Relaxed structures from a DFT study of these cases:
- interstitial Ar in Mo3Al (Pm-3n)
- a neutral Al vacancy in Mo3Al (Pm-3n)
- Ar trapped at a vacancy of Al in Mo3Al (Pm-3n)
- a neutral Mo vacancy in Mo3Al (Pm-3n)
- Ar trapped at a vacancy of Mo in Mo3Al (Pm-3n)
- Ar migration by the interstitial mechanism in Mo3Al (Pm-3n)

They can include metastable forms, forms that only their symmetry keeps from distorting, and reference structures, such as a clean host or a free molecule. Many lattices were held, and may come from another functional. Learned potentials proposed many of the starting structures, and made any amorphous part.

A supercell (32 Al, 1 Ar and 96 Mo atoms), relaxed in r2SCAN:
129
Lattice="9.9002 0 9.9002 0 9.9002 9.9002 -9.9002 -9.9002 0" pbc="T T T"
Mo -6.19 -5.296 2.133
Mo -3.677 -4.944 2.443
Al -2.376 -2.467 2.427
Al -7.473 -7.527 2.467
Mo -1.214 0.025 2.474
Mo 1.24 -0.025 2.473
Mo -4.95 -7.448 3.705
Ar -6.195 -3.701 3.693
Mo 0.021 -2.474 3.721
Mo -4.605 -2.135 3.719
Mo -0.01 2.461 3.713
Mo -7.457 -6.223 4.944
Mo -2.426 -6.2 4.942
Mo -2.447 -3.707 4.949
Mo -2.416 -1.209 4.952
Mo 2.48 -1.242 4.952
Al 0.024 0.004 4.954
Mo 2.481 1.23 4.963
Mo -2.447 1.259 4.951
Al -4.792 -5.105 5.107
Mo -7.756 -3.713 5.29
Mo -4.959 -7.472 6.199
Mo 0.017 -2.474 6.193
Mo -4.96 -2.444 6.223
Mo 0.003 2.47 6.202
Al -2.479 -7.421 7.42
Mo -6.194 -4.951 7.449
Mo 1.232 -4.952 7.409
Mo -1.233 -4.947 7.423
Al -2.465 -2.472 7.412
Al 2.479 -2.482 7.408
Mo -6.187 0.013 7.436
Mo -3.699 -0.006 7.431
Mo -1.224 0.006 7.433
Mo 1.244 0.002 7.424
Mo 3.713 -0.001 7.426
Mo 6.183 -0.002 7.43
Al -2.474 2.472 7.426
Al 2.471 2.486 7.435
Mo -3.701 -4.944 7.475
Al -7.434 -2.428 7.526
Mo -1.259 4.947 7.452
Mo 1.209 4.946 7.483
Mo -0.008 -7.432 8.65
Mo -4.948 2.448 8.64
Mo -4.937 -2.48 8.672
Mo 0.003 -2.479 8.658
Mo 4.946 -2.464 8.655
Mo -0.006 2.466 8.675
Mo 4.949 2.477 8.666
Mo -0.026 7.427 8.685
Mo 2.474 -6.217 9.843
Mo 2.484 -1.226 9.85
Al -0.001 -9.898 9.9
Mo -2.47 -6.182 9.901
Al 0.014 -4.954 9.891
Mo -2.473 -3.713 9.899
Mo 2.476 -3.719 9.872
Mo -7.428 -1.239 9.925
Mo -2.475 -1.244 9.896
Mo 7.421 -1.224 9.895
Al -4.946 -0.024 9.895
Al 0.006 -0.005 9.905
Al 4.955 0.01 9.912
Mo -7.425 1.215 9.873
Mo -2.466 1.224 9.893
Mo 2.479 1.242 9.903
Mo 7.433 1.25 9.892
Mo -2.47 3.698 9.904
Mo 2.473 3.706 9.916
Al -0.004 4.946 9.924
Al 4.945 4.953 9.916
Mo -2.463 6.187 9.889
Mo 2.476 6.178 9.921
Mo -0.005 -7.42 11.125
Mo -4.949 -2.48 11.142
Mo -0.05 -2.483 11.127
Mo 4.984 -2.481 11.101
Mo -4.945 2.414 11.107
Mo -0.005 2.476 11.143
Mo 4.952 2.492 11.132
Mo 0.025 7.428 11.14
Al 2.311 -2.312 12.21
Mo 1.202 -4.982 12.385
Mo -1.246 -4.946 12.363
Al -2.49 -2.479 12.381
Mo -6.178 -0.021 12.374
Mo -3.706 -0.019 12.373
Mo -1.241 -0.002 12.377
Mo 1.227 0.049 12.384
Mo 3.72 0.024 12.376
Mo 6.218 0.057 12.373
Al -2.487 2.465 12.371
Al 2.482 2.491 12.378
Al 7.431 2.498 12.371
Mo -1.23 4.938 12.38
Mo 1.244 4.948 12.381
Mo 3.713 4.952 12.378
Mo 6.184 4.954 12.375
Al 2.487 7.413 12.387
Mo -0.022 -2.474 13.62
Mo 0 2.475 13.613
Mo 4.952 2.495 13.604
Mo 4.948 7.422 13.613
Mo -2.477 1.233 14.847
Mo 2.463 1.245 14.845
Mo 2.474 3.716 14.846
Al 0.018 4.956 14.847
Al 4.939 4.961 14.839
Mo 2.48 6.187 14.846
Mo 7.406 6.196 14.85
Al 4.948 9.884 14.844
Mo -2.49 -1.233 14.852
Mo 2.482 -1.202 14.886
Al -0.01 -0.012 14.854
Al 4.959 0.1 14.898
Mo 7.402 3.714 14.854
Al 9.805 4.904 14.86
Mo -0.054 -2.473 16.117
Mo 0.001 2.472 16.083
Mo 4.953 2.5 16.086
Mo 4.945 7.427 16.082
Mo -1.249 0.008 17.332
Mo 1.225 0.003 17.322
Al 2.471 2.47 17.302
Mo 3.705 4.948 17.305
Mo 6.187 4.947 17.3
Al 7.403 7.428 17.329
Al 4.998 4.941 19.701

A supercell (31 Al, 1 Ar and 96 Mo atoms), relaxed in r2SCAN:
128
Lattice="9.9002 0 9.9002 0 9.9002 9.9002 -9.9002 -9.9002 0" pbc="T T T"
Al -7.423 -7.418 2.477
Mo -3.714 -4.95 2.477
Mo -6.187 -4.947 2.476
Al -2.478 -2.474 2.48
Mo -1.245 0.01 2.531
Mo 1.248 0.01 2.556
Mo -4.948 -7.422 3.714
Mo -4.952 -2.475 3.712
Mo 0 -2.492 3.725
Mo 0 2.489 3.716
Mo -2.478 -6.186 4.95
Al -4.951 -4.948 4.95
Mo -7.425 -3.713 4.947
Al -0.002 4.949 4.948
Mo -7.424 -6.186 4.952
Al -0.001 -4.951 4.952
Mo -2.476 -3.713 4.952
Mo -2.482 -1.238 4.959
Mo 2.478 -1.238 4.957
Al -0.004 0 4.963
Al 4.949 0.003 4.951
Mo -2.478 1.238 4.952
Mo 2.476 1.239 4.951
Mo -4.953 -7.422 6.187
Mo -4.949 -2.473 6.186
Mo -0.001 -2.476 6.193
Mo -0.002 2.477 6.188
Al -2.479 -7.421 7.424
Mo -6.186 -4.951 7.424
Mo -3.712 -4.948 7.424
Mo -1.238 -4.947 7.424
Mo 1.238 -4.945 7.423
Al -7.423 -2.477 7.421
Al -2.474 -2.474 7.428
Al 2.475 -2.473 7.426
Mo -6.179 0.002 7.409
Mo -3.709 0.002 7.422
Mo -1.235 0.001 7.428
Mo 1.237 0.001 7.43
Mo 3.712 0.002 7.425
Mo 6.183 0.001 7.411
Al -2.474 2.475 7.425
Al 2.474 2.474 7.425
Mo -1.239 4.947 7.422
Mo 1.239 4.944 7.421
Mo -0.007 7.336 8.636
Mo -0.004 -7.383 8.661
Mo -4.946 -2.477 8.661
Mo 0.001 -2.473 8.666
Mo 4.948 -2.475 8.662
Mo -4.944 2.48 8.661
Mo 0 2.473 8.663
Mo 4.946 2.48 8.662
Mo -2.488 -6.188 9.9
Mo 2.489 -6.179 9.901
Al -4.947 -4.948 9.9
Al 0 -4.946 9.9
Al 4.95 -4.946 9.9
Mo -2.475 -3.714 9.9
Mo 2.475 -3.71 9.9
Mo -7.335 -1.25 9.901
Mo -2.473 -1.237 9.901
Mo 2.471 -1.236 9.9
Mo 7.355 -1.243 9.9
Al -4.935 0.003 9.9
Al -0.001 0.003 9.9
Al 4.942 0.006 9.9
Mo -2.472 1.237 9.9
Mo 2.473 1.235 9.9
Mo 7.391 1.237 9.899
Mo -7.349 1.26 9.899
Mo -2.477 3.711 9.901
Mo 2.477 3.707 9.9
Al 0.001 4.935 9.901
Mo -2.49 6.181 9.9
Mo 2.493 6.176 9.9
Ar 0.146 9.711 9.896
Mo -0.005 -7.379 11.141
Mo -4.947 -2.476 11.139
Mo 0 -2.471 11.135
Mo 4.948 -2.474 11.138
Mo -4.944 2.481 11.139
Mo -0.001 2.474 11.137
Mo 4.944 2.48 11.138
Mo -0.008 7.343 11.161
Mo -1.238 -4.948 12.376
Mo 1.238 -4.944 12.379
Al -2.474 -2.476 12.373
Al 2.476 -2.473 12.373
Mo -6.178 0.003 12.392
Mo -3.709 0.001 12.378
Mo -1.236 0.001 12.371
Mo 1.236 0 12.372
Mo 3.712 0.002 12.376
Mo 6.184 0.001 12.389
Al -2.474 2.475 12.376
Al 2.473 2.473 12.375
Al 7.421 2.478 12.376
Mo -1.239 4.948 12.378
Mo 1.239 4.944 12.381
Mo 3.714 4.949 12.375
Mo 6.188 4.952 12.377
Al 2.477 7.424 12.38
Mo 0 -2.476 13.607
Mo -0.001 2.477 13.613
Mo 4.948 2.477 13.612
Mo 4.952 7.426 13.615
Mo -2.481 -1.238 14.842
Mo 2.478 -1.238 14.845
Al -0.004 0 14.838
Al 4.948 0.003 14.849
Mo -2.478 1.239 14.847
Mo 2.475 1.239 14.848
Mo 2.475 3.714 14.849
Mo 7.423 6.187 14.847
Mo 7.422 3.714 14.851
Al 4.949 4.952 14.85
Mo 2.475 6.188 14.853
Mo -0.001 -2.491 16.074
Mo -0.001 2.49 16.085
Mo 4.951 2.478 16.087
Mo 4.948 7.426 16.087
Mo 1.246 0.008 17.25
Mo -1.248 0.009 17.265
Al 2.477 2.481 17.324
Mo 6.186 4.95 17.324
Mo 3.713 4.954 17.324
Al 7.421 7.426 17.32

A supercell (32 Al, 1 Ar and 95 Mo atoms), relaxed in r2SCAN:
128
Lattice="9.9002 0 9.9002 0 9.9002 9.9002 -9.9002 -9.9002 0" pbc="T T T"
Al -7.464 -7.444 2.47
Mo -6.195 -4.959 2.471
Mo -3.717 -4.947 2.471
Al -2.486 -2.464 2.464
Mo -1.246 0.026 2.451
Ar 1.235 -0.356 2.838
Mo -4.966 -7.411 3.713
Mo -0.068 -2.56 3.696
Mo -4.945 -2.465 3.706
Mo -0.056 2.558 3.72
Mo -7.432 -6.171 4.947
Mo -2.479 -6.184 4.948
Al -4.95 -4.941 4.946
Mo -7.425 -3.705 4.946
Mo -2.467 -3.711 4.938
Mo -2.482 -1.226 4.957
Mo 2.542 -1.222 5.036
Mo -2.493 1.252 4.963
Mo 2.523 1.279 5.037
Al -0.073 0.057 5.092
Mo -4.945 -7.417 6.19
Mo -4.946 -2.469 6.18
Mo 0.004 -2.467 6.176
Mo -0.001 2.501 6.195
Al -2.472 -7.42 7.423
Mo -6.186 -4.946 7.419
Mo -3.711 -4.947 7.418
Mo -1.237 -4.944 7.418
Mo 1.236 -4.942 7.418
Al -7.423 -2.472 7.4
Al -2.471 -2.471 7.42
Al 2.472 -2.471 7.439
Mo -6.187 0.007 7.406
Mo -3.718 0.005 7.425
Mo 3.719 0.005 7.443
Mo 6.19 0.004 7.423
Al -2.479 2.485 7.428
Al 2.477 2.49 7.443
Mo -1.242 4.957 7.421
Mo 1.236 4.957 7.419
Mo -1.247 0.01 7.466
Mo 1.242 0.018 7.466
Mo -4.941 -2.471 8.65
Mo 0.005 7.429 8.646
Mo 0.003 -7.425 8.661
Mo 0 -2.464 8.656
Mo 4.951 -2.472 8.659
Mo -4.95 2.479 8.658
Mo -0.003 2.473 8.665
Mo 4.954 2.476 8.662
Mo -7.373 -1.244 9.819
Mo -7.389 1.237 9.844
Mo -2.478 -6.182 9.896
Mo 2.47 -6.185 9.901
Al -4.949 -4.952 9.891
Al 0 -4.94 9.893
Al 4.944 -4.947 9.896
Mo -2.472 -3.709 9.895
Mo 2.475 -3.711 9.898
Mo -2.479 -1.235 9.905
Mo 2.477 -1.234 9.905
Mo 7.439 -1.237 9.886
Al -9.863 0.005 9.92
Al -4.942 0.003 9.898
Al 0 0.002 9.922
Al 4.968 0.001 9.904
Mo -2.481 1.242 9.908
Mo 2.479 1.237 9.903
Mo 7.442 1.242 9.89
Mo -2.482 3.714 9.9
Mo 2.476 3.711 9.902
Al -0.005 4.933 9.886
Mo -2.483 6.186 9.892
Mo 2.474 6.181 9.874
Mo -0.039 -7.369 11.137
Mo -4.935 -2.487 11.124
Mo 0.002 -2.471 11.134
Mo 4.956 -2.468 11.135
Mo -4.97 2.486 11.134
Mo -0.007 2.473 11.139
Mo 4.954 2.468 11.134
Mo -0.051 7.339 11.096
Mo -6.181 0.02 12.348
Al 2.546 7.283 12.319
Mo -1.241 -4.93 12.37
Mo 1.232 -4.939 12.37
Al -2.475 -2.465 12.372
Al 2.481 -2.479 12.371
Mo -3.734 0.003 12.37
Mo -1.235 0.005 12.376
Mo 1.236 -0.004 12.38
Mo 3.708 0 12.371
Mo 6.207 0.006 12.373
Al -2.496 2.472 12.375
Al 2.472 2.454 12.374
Al 7.415 2.478 12.373
Mo -1.246 4.933 12.372
Mo 1.231 4.91 12.358
Mo 3.72 4.91 12.366
Mo 6.191 4.951 12.371
Mo 0.001 -2.463 13.606
Mo -0.005 2.471 13.61
Mo 4.952 2.471 13.611
Mo 4.955 7.419 13.602
Al -0.004 -4.924 14.848
Mo -2.482 -1.23 14.841
Mo 2.472 -1.23 14.839
Al -4.941 0.012 14.84
Al 4.947 0.004 14.841
Mo -2.483 1.241 14.844
Mo 2.471 1.242 14.847
Mo 2.473 3.72 14.841
Mo 7.413 3.726 14.847
Al 0.001 4.938 14.847
Al 4.944 4.956 14.847
Mo 2.469 6.2 14.844
Mo 7.419 6.196 14.845
Al -0.009 0.005 14.854
Mo -0.003 -2.47 16.081
Mo -0.002 2.479 16.087
Mo 4.945 2.481 16.085
Mo 4.94 7.438 16.087
Mo -1.232 0.005 17.335
Mo 1.24 0.007 17.315
Al 2.473 2.483 17.316
Mo 3.709 4.958 17.321
Mo 6.184 4.958 17.323
Al 7.423 7.43 17.317
